Calculated properties

SrPtIn2 in Cmcm, #63
functional: PBEsol
remark: doubtful: it includes the strain energy of another functional's geometry
energy of formation: -0.7 eV per atom